Relaxed structures from a DFT study of the aqueous cleavage of the B-O bond of B(OH)2-OSi(OH)3 (a cluster model of borosilicate glass) by OH⁻; 2 further explicit waters

They can include metastable forms and fragments. Learned potentials proposed many of the starting structures.

The reactants' complex (1 B, 10 H, 9 O and 1 Si atoms, charge -1, singlet), relaxed in B3LYP-D4 in a continuum of water:
21
pbc="F F F"
O 0.745 -1.063 2.374
Si 0.386 -0.77 0.787
O 1.719 -1.347 0.031
O -0.032 0.727 0.442
O -0.906 -1.77 0.399
B -2.12 -1.402 -0.136
O -3.081 -2.351 -0.399
O -2.425 -0.099 -0.425
O 0.922 1.966 -1.661
O 2.204 -0.301 -2.428
O -0.522 2.486 2.374
H 0.073 -0.823 3.028
H 1.897 -1.023 -0.889
H 0.565 1.531 -0.824
H -2.791 -3.246 -0.171
H -1.639 0.459 -0.174
H 1.533 2.653 -1.353
H 1.763 0.573 -2.26
H 1.688 -0.714 -3.137
H -0.317 1.819 1.657
H 0.337 2.695 2.768

The products' complex (1 B, 10 H, 9 O and 1 Si atoms, charge -1, singlet), relaxed in B3LYP-D4 in a continuum of water:
21
pbc="F F F"
O -1.171 0.43 -0.18
Si -0.568 0.19 -1.625
O -1.65 -0.264 -2.798
O 0.131 1.494 -2.344
O 0.567 -1.033 -1.468
B -0.165 -2.241 1.787
O 0.739 -2.513 0.792
O -1.107 -1.259 1.756
O -0.073 -3.064 2.898
O 1.624 3.014 -0.628
O -0.08 2.266 1.35
H -0.722 -2.832 3.579
H -2.205 -1.032 -2.599
H 0.717 2.049 -1.772
H 0.662 -1.956 -0.019
H -1.108 -0.638 0.949
H 2.501 2.632 -0.472
H 0.327 1.794 2.092
H 1.094 2.785 0.18
H -0.513 1.549 0.787
H 0.998 -1.371 -2.267

An intermediate (1 B, 10 H, 9 O and 1 Si atoms, charge -1, singlet), relaxed in B3LYP-D4 in a continuum of water:
21
pbc="F F F"
O 0.205 1.953 1.712
Si 1.067 1.101 0.607
O 2.334 2.062 0.166
O 1.725 -0.21 1.339
O 0.201 0.697 -0.69
B -0.821 -0.328 -0.997
O -1.432 -0.914 0.222
O -1.941 0.26 -1.73
O -0.107 -1.375 -1.781
O 1.97 -2.297 -0.366
O -2.289 0.904 1.988
H -0.725 1.648 1.874
H 2.127 2.92 -0.234
H 1.894 -0.994 0.754
H -0.816 -1.512 0.667
H -1.613 0.777 -2.478
H -0.724 -2.067 -2.059
H 1.217 -2.013 -0.959
H 2.764 -2.252 -0.92
H -2.065 0.195 1.322
H -2.971 1.446 1.561

An intermediate (1 B, 10 H, 9 O and 1 Si atoms, charge -1, singlet), relaxed in B3LYP-D4 in a continuum of water:
21
pbc="F F F"
O -0.381 -1.787 2.181
Si 0.693 -0.968 1.199
O 2.123 -1.788 1.393
O 0.749 0.582 1.559
O 0.342 -1.271 -0.369
B -0.695 -0.883 -1.275
O -1.916 -0.367 -0.753
O -0.986 -1.854 -2.287
O -1.652 1.633 1.23
O 1.269 2.026 -0.519
O 0.051 0.393 -2.12
H -1.192 -1.31 2.41
H 2.546 -1.706 2.26
H -1.534 2.501 0.818
H -1.814 0.356 -0.1
H -0.193 -2.35 -2.528
H -0.72 1.307 1.426
H 2.224 2.038 -0.687
H 1.142 1.488 0.339
H -0.591 0.893 -2.65
H 0.534 1.067 -1.524
